Within HSE06-D3(BJ)//r2SCAN+rVV10 with a ωB97M-V cluster correction, the reaction B2H6(g) → BH3* + BH3(g) (dissociative adsorption) at the two atoms of one dimer (bare Si and bare Si) on otherwise Br-terminated Si(001)-(2×1) (slab model with a 2.36 nm² lateral cell) (remark: not checked against measurements) is found to have a pre-reaction adsorption energy, negative when bound of -0.49 eV and a reaction energy with both reactants and products at infinite separation of -0.19 eV.
Within rev-vdW-DF2//r2SCAN+rVV10, the etch step (*O)3Si(OH) + H2O(g) → (*O)2Si(OH)2 + *OH (H2O breaking the Si-O back bond) on amorphous SiO<sub>2</sub> with a surface OH concentration of 4.1 × 10¹⁴ cm⁻² (site with one Si atom initially bonded to four O atoms (1.60, 1.63, 1.64, 1.64 Å), 1.45 nm² surface cell) (remark: not checked against measurements; one patch of a glass that a learned potential made; one site of one small amorphous model; the surface is metastable, as it has a lower form) is found to have a binding energy of the reactant on the surface before reaction (negative if bound) of -0.58 eV, a ΔE<sub>rxn</sub> (separated reactants → product) of -0.82 eV and an E<sub>rxn</sub> at the lowest-energy site found, separated reactants → product of -1.11 eV.